Calculated properties

Crystal & Space group & System & Method & Largest Te–ligand distance in the first coordination shell [Å] & (001) out-of-plane strain [%] \\
\hline
1T'-tantalum ditelluride & C2/m & under biaxial strain of +2.4% in the (001) plane & PBE+D3(BJ) & 2.892 & -0.739 \\